Calculated properties

At the r2SCAN level, Li2CoN [P-3m1] shows an absolute DOS spin polarization at EF of 0.00 %. According to r2SCAN, rhombohedral SnGe2Si [R-3m] has a total magnetic moment per atom of 0.00 μB per atom. According to r²SCAN+U+rVV10, monoclinic Cr2Si4O11 [C2/m] has an average volume per atom of 13.5 Å³ per atom. At the r2SCAN level, monoclinic SrHfPtAu2 [P21/m] shows a ΔEf of -0.90 eV/atom. At the r2SCAN level, tetragonal TiNbS [P4/nmm] shows an average volume per atom of 17.2 Å³ per atom. According to evGW0, monoclinic Hf2ON2 [C2/c] has a calculated VBM–CBM gap of 3.49 eV. According to r²SCAN+U, monoclinic CoTiO3F [Cc] has an average volume per atom of 10.5 Å³ per atom. According to r2SCAN, orthorhombic Nb2MoZn6 [Cmc21] has a calculated density of 8.67 g/cm³, an energy above the lowest-energy combination of other phases of -5 meV per atom, a cohesive energy per atom of 3.22 eV/atom and a density of states at the Fermi level of 0.42 per eV per atom. At the PBEsol+DMFT at 600 K with a fixed double counting, paramagnetic level, Ti2Mn3Sb [P-3m1] (double counting: fixed, bands: pbesol, kelvin: 600) shows a band gap of the paramagnetic state from DMFT of 0.0 eV, a DMFT mass enhancement of 1.79, a Sommerfeld coefficient γ per formula unit from DMFT of 25.8 mJ/(mol K²), a largest persistent on-site moment along one axis in the paramagnetic DMFT solution of 0.96 μB and a highest DMFT-calculated instantaneous local moment along the quantization axis of 2.12 μB. According to G0W0 from HSE06 with spin-orbit coupling, α-bismuth telluride (start: HSE06) has a G0W0 class margin of 0.45 eV, an E_inv (G0W0, negative for inverted bands) of -0.45 eV and a lasting inversion energy from one-shot GW of -0.45 eV. At the r²SCAN+rVV10 level, FeSc2RuTe6 [Pc] shows a ΔEf of -0.60 eV/atom. According to r²SCAN+U, Mn4Al2B4O12Te [I-42m] has a total magnetic moment per atom of 0.00 μB per atom. At the r²SCAN+rVV10 level, triclinic BiAuO(SO4) [P-1] shows a calculated density of 7.51 g/cm³, an energy above the lowest-energy combination of other phases of 111 meV per atom and a cohesive energy per atom of 4.12 eV/atom. At the r2SCAN level, orthorhombic HfWO4 [Pmn21] shows a calculated VBM–CBM gap of 1.07 eV. At the r2SCAN level, trigonal SrCuSb2O5 [P-31m] shows an average volume per atom of 16.0 Å³ per atom. According to r²SCAN+rVV10, monoclinic Nb3As4 [C2/m] has an average volume per atom of 17.6 Å³ per atom. At the r2SCAN level, tetragonal Y2NiRh3Ge4 [P-4m2] shows an average volume per atom of 17.1 Å³ per atom. According to r2SCAN, the (001) surface of Rb3K(BF4)4 [P-4m2] has a surface energy σ of 0.14 J/m². According to r2SCAN, Li7Nb2O9 [P-1] (remark: the magnetic order is undecided) has a total magnetic moment per atom of 0.06 μB per atom. According to r²SCAN+U, trigonal AgHfVO5 [P-3] (spin-paired calculation) has a calculated density of 5.28 g/cm³. At the r2SCAN level, trigonal Au2InSn2Si3 [P-3m1] shows a ΔEf of -0.04 eV/atom. According to r²SCAN+U, triclinic BaCr2RuO6 [P-1] has a calculated VBM–CBM gap of 0.00 eV. According to r2SCAN, NbVO4F2 [P21/c] has an average volume per atom of 15.8 Å³ per atom. At the r²SCAN+rVV10 level, monoclinic Bi2ZrO5 [P2] shows a total magnetic moment per atom of 0.00 μB per atom.